Calculated properties

## Al3FeMn2 [P4/mmm, No. 123], (103) surface
r²SCAN results
r2SCAN E_ads(NH3, molecular): -0.61 eV

## As4FeNi [P2/m, No. 10], (110) surface
r²SCAN results
r2SCAN E_ads(NH3, molecular): -0.78 eV

## Au2Ga2HfZr [P-6m2, No. 187], (11-20) surface
r²SCAN results
r2SCAN E_ads(NH3, molecular): -1.38 eV

## GaHo [Cmcm, No. 63], (010) surface
r²SCAN results
r2SCAN E_ads(NH3, molecular): -0.97 eV

## AlCa2Ge2 [Ibam, No. 72], (010) surface
r²SCAN results
r2SCAN E_ads(NH3, molecular): -0.83 eV

## Cu4SiSr [Cmmm, No. 65], (010) surface
r²SCAN results
r2SCAN E_ads(NH3, molecular): -0.68 eV

## Cu4Ge2Hf3 [P-62m, No. 189], (11-21) surface
r²SCAN results
r2SCAN E_ads(NH3, molecular): -1.49 eV

## Ca2Li3 [R-3m, No. 166], (0001) surface
r²SCAN results
r2SCAN E_ads(NH3, molecular): -0.82 eV

## Sr3FeN3 [P63/m], (0001) surface
r²SCAN results
r2SCAN E_ads(NH3, molecular): -0.71 eV

## Ni, (111) surface
r²SCAN results
r2SCAN E_ads(NH3, molecular): -0.60 eV

## La3Mg4Sn4 [Immm], (121) surface
r²SCAN results
r2SCAN E_ads(NH3, molecular): -0.99 eV

## Al11CdMg17 [Cm, No. 8], (110) surface
r²SCAN results
r2SCAN E_ads(NH3, molecular): -0.91 eV

## Ho4Ni3Zn [Pmm2, No. 25], (001) surface
r²SCAN results
r2SCAN E_ads(NH3, molecular): -0.82 eV

## Ca7O2Sn3 [Cmmm, No. 65], (010) surface
r²SCAN results
r2SCAN E_ads(NH3, molecular): -0.82 eV

## InN2Zr3 [P6_3/mmc, No. 194], (10-10) surface
r²SCAN results
r2SCAN E_ads(NH3, molecular): -0.96 eV

## perovskite F3KNi, (310) surface
r²SCAN results
r2SCAN E_ads(NH3, molecular): -1.16 eV